Calculated properties

monoclinic FePdAs6 (iron palladium arsenide) (C2/m, #12) by DFT (r2SCAN) -> 4p-projected electron count per As site in the occupied bands 3.3, band center ε_4p − E_F of occupied As states -3.87 eV
V2Si (Pnma) by DFT (r2SCAN) -> 3d-projected electron count per V site in the occupied bands 4.0, band center ε_3d − E_F of occupied V states -1.92 eV, 3p-projected electron count per Si site in the occupied bands 3.1, band center ε_3p − E_F of occupied Si states -3.67 eV
orthorhombic intermetallic YScPt2 (Amm2, #38) by DFT (r2SCAN) -> 4d-projected electron count per Y site in the occupied bands 2.1, band center ε_4d − E_F of occupied Y states -2.92 eV, 3d-projected electron count per Sc site in the occupied bands 1.7, band center ε_3d − E_F of occupied Sc states -2.38 eV, 5d-projected electron count per Pt site in the occupied bands 9.0, band center ε_5d − E_F of occupied Pt states -3.48 eV
monoclinic K2Co(SeO3)2 (C2/m, #12) by r2SCAN+U -> 3p-projected electron count per K site in the occupied bands 6.0, normalized first moment of the occupied K 3p projected density of states about the VBM -12.12 eV, 3d-projected electron count per Co site in the occupied bands 7.2, normalized first moment of the occupied Co 3d projected density of states about the VBM -2.24 eV, 4p-projected electron count per Se site in the occupied bands 2.1, normalized first moment of the occupied Se 4p projected density of states about the VBM -4.98 eV
double perovskite Ba2LuSbO6 by DFT (r2SCAN) -> 5p-projected electron count per Ba site in the occupied bands 5.9, normalized first moment of the occupied Ba 5p projected density of states about the VBM -10.51 eV, 5d-projected electron count per Lu site in the occupied bands 1.4, normalized first moment of the occupied Lu 5d projected density of states about the VBM -2.55 eV, 4f-projected electron count per Lu site in the occupied bands 14, normalized first moment of the occupied Lu 4f projected density of states about the VBM -1.46 eV
orthorhombic Sc2ZrFe4Si4 (scandium zirconium iron silicide) (Immm, #71) by DFT (r2SCAN) -> 3d-projected electron count per Sc site in the occupied bands 2.0, band center ε_3d − E_F of occupied Sc states -2.18 eV, 4d-projected electron count per Zr site in the occupied bands 3.2, band center ε_4d − E_F of occupied Zr states -2.43 eV, 3d-projected electron count per Fe site in the occupied bands 6.8, band center ε_3d − E_F of occupied Fe states -2.56 eV
tetragonal intermetallic Sr2Au3Ga4Sn (P-4m2, #115) by DFT (r2SCAN) -> 5d-projected electron count per Au site in the occupied bands 9.6, band center ε_5d − E_F of occupied Au states -5.09 eV, 4s-projected electron count per Ga site in the occupied bands 1.4, band center ε_4s − E_F of occupied Ga states -6.31 eV, 4p-projected electron count per Ga site in the occupied bands 2.5, band center ε_4p − E_F of occupied Ga states -3.04 eV
monoclinic EuYSi2O7 (C2, #5) by DFT (r2SCAN) -> 3p-projected electron count per Si site in the occupied bands 0.9, normalized first moment of the occupied Si 3p projected density of states about the VBM -4.16 eV, 2p-projected electron count per O site in the occupied bands 5.0, normalized first moment of the occupied O 2p projected density of states about the VBM -2.49 eV
La2PdCu3 (Fmmm) by DFT (r2SCAN) -> 3d-projected electron count per Cu site in the occupied bands 9.7, band center ε_3d − E_F of occupied Cu states -3.09 eV
EuCuSF (P4/nmm) by DFT (r2SCAN) -> 5d-projected electron count per Eu site in the occupied bands 0.9, normalized first moment of the occupied Eu 5d projected density of states about the VBM -5.92 eV, 4f-projected electron count per Eu site in the occupied bands 6.9, normalized first moment of the occupied Eu 4f projected density of states about the VBM -0.14 eV, 3d-projected electron count per Cu site in the occupied bands 9.8, normalized first moment of the occupied Cu 3d projected density of states about the VBM -3.58 eV
tetragonal intermetallic BaIrPdGa2 (P4/nmm, #129) by DFT (r2SCAN) -> 4s-projected electron count per Ga site in the occupied bands 1.3, band center ε_4s − E_F of occupied Ga states -6.54 eV, 4p-projected electron count per Ga site in the occupied bands 2.1, band center ε_4p − E_F of occupied Ga states -3.10 eV
Magnéli phase V6O11 by r2SCAN+U -> 3d-projected electron count per V site in the occupied bands 3.0, normalized first moment of the occupied V 3d projected density of states about the VBM -3.53 eV, 2p-projected electron count per O site in the occupied bands 4.9, normalized first moment of the occupied O 2p projected density of states about the VBM -4.61 eV
orthorhombic YRu2RhB2 (yttrium ruthenium rhodium boride) (Cmmm, #65) by DFT (r2SCAN) -> 4d-projected electron count per Y site in the occupied bands 1.9, band center ε_4d − E_F of occupied Y states -2.50 eV, 4d-projected electron count per Ru site in the occupied bands 7.3, band center ε_4d − E_F of occupied Ru states -2.64 eV, 4d-projected electron count per Rh site in the occupied bands 8.2, band center ε_4d − E_F of occupied Rh states -3.01 eV
orthorhombic intermetallic LaAuAl4 (Cmcm, #63) by DFT (r2SCAN) -> 5d-projected electron count per La site in the occupied bands 2.6, band center ε_5d − E_F of occupied La states -2.61 eV, 4f-projected electron count per La site in the occupied bands 0.2, band center ε_4f − E_F of occupied La states -1.52 eV, 5d-projected electron count per Au site in the occupied bands 9.5, band center ε_5d − E_F of occupied Au states -6.54 eV
triclinic C6H22BiCl6N3O (P-1, #2) by r2SCAN+rVV10 -> 2p-projected electron count per N site in the occupied bands 3.8, normalized first moment of the occupied N 2p projected density of states about the VBM -7.57 eV, 1s-projected electron count per H site in the occupied bands 0.6, normalized first moment of the occupied H 1s projected density of states about the VBM -5.86 eV, 6s-projected electron count per Bi site in the occupied bands 2.0, normalized first moment of the occupied Bi 6s projected density of states about the VBM -8.70 eV
triclinic NiV11O18 (nickel vanadium oxide) (P1, #1) by r2SCAN+U -> 3d-projected electron count per Ni site in the occupied bands 8.2, band center ε_3d − E_F of occupied Ni states -4.05 eV, 3d-projected electron count per V site in the occupied bands 3.1, band center ε_3d − E_F of occupied V states -2.90 eV, 2p-projected electron count per O site in the occupied bands 5.0, band center ε_2p − E_F of occupied O states -4.89 eV
(C4H6O2N2)(C2H2O4)·2H2O (P-1) by r2SCAN+rVV10 -> 2p-projected electron count per N site in the occupied bands 3.6, normalized first moment of the occupied N 2p projected density of states about the VBM -4.80 eV
tetragonal La2Rh3IrP4 (lanthanum rhodium iridium phosphide) (P-4m2, #115) by DFT (r2SCAN) -> 5d-projected electron count per Ir site in the occupied bands 8.0, band center ε_5d − E_F of occupied Ir states -3.47 eV, 3p-projected electron count per P site in the occupied bands 3.5, band center ε_3p − E_F of occupied P states -4.64 eV
rhombohedral intermetallic AgAu2Cd4 (R-3m, #166) by DFT (r2SCAN) -> 4d-projected electron count per Ag site in the occupied bands 9.9, band center ε_4d − E_F of occupied Ag states -5.16 eV, 5d-projected electron count per Au site in the occupied bands 9.8, band center ε_5d − E_F of occupied Au states -4.79 eV, 4d-projected electron count per Cd site in the occupied bands 10, band center ε_4d − E_F of occupied Cd states -9.27 eV
orthorhombic intermetallic Ti5Rh6Zn (Immm, #71) by DFT (r2SCAN) -> 3d-projected electron count per Ti site in the occupied bands 2.8, band center ε_3d − E_F of occupied Ti states -2.85 eV, 4d-projected electron count per Rh site in the occupied bands 8.3, band center ε_4d − E_F of occupied Rh states -3.47 eV, 3d-projected electron count per Zn site in the occupied bands 10, band center ε_3d − E_F of occupied Zn states -7.47 eV
BaHfGe2O7 (C2) by DFT (r2SCAN) -> 4p-projected electron count per Ge site in the occupied bands 1.0, normalized first moment of the occupied Ge 4p projected density of states about the VBM -3.88 eV, 2p-projected electron count per O site in the occupied bands 5.1, normalized first moment of the occupied O 2p projected density of states about the VBM -2.09 eV
monoclinic titanium tetrafluoride (P21/c, #14) by r2SCAN+rVV10 -> 3d-projected electron count per Ti site in the occupied bands 1.7, normalized first moment of the occupied Ti 3d projected density of states about the VBM -2.42 eV, 2p-projected electron count per F site in the occupied bands 5.5, normalized first moment of the occupied F 2p projected density of states about the VBM -1.44 eV
tetragonal intermetallic Ba5In2Bi (I4/mcm, #140) by DFT (r2SCAN) -> 6s-projected electron count per Bi site in the occupied bands 1.9, band center ε_6s − E_F of occupied Bi states -10.31 eV, 6p-projected electron count per Bi site in the occupied bands 4.9, band center ε_6p − E_F of occupied Bi states -1.87 eV
ScZrB4 (Immm) by DFT (r2SCAN) -> 3d-projected electron count per Sc site in the occupied bands 1.8, band center ε_3d − E_F of occupied Sc states -2.53 eV, 4d-projected electron count per Zr site in the occupied bands 2.9, band center ε_4d − E_F of occupied Zr states -2.93 eV, 2p-projected electron count per B site in the occupied bands 2.5, band center ε_2p − E_F of occupied B states -3.80 eV